{"formula": "HfSi4C5", "sg": "P3m1", "xc": "HSE06 hybrid DFT", "electron effective mass [m_0]": 1.03}
{"formula": "KNaMg2As2", "sg": "P4mm", "xc": "DFT-LDA", "electron effective mass [m_0]": 0.13}